Computed values

Calculations on substitutional gold on the molybdenum site in moly disilicide (space group I4/mmm, #139) (Δμ_i ≤ 0 and vacancy E_f ≥ 0 as the only bounds on the rich limits, no limits from other compounds) with PBEsol on r2SCAN geometries (remark: not checked against measurements; may not be converged with the cell's size) yield a heat of solution of bulk gold at the Mo-rich limit of 3.82 eV and a heat of solution of bulk gold at the Si-rich limit of 2.02 eV.